Simulation summary

Task: estimate the SevenNet-0+D3(BJ) (machine-learned potential) result for Mo2O2BrCl7 (space group P1) (remark: doubtful).
Answer: excess enthalpy over a mechanical mixture of I4 MoOCl4 and I4 MoOBr4 -1.684 meV per atom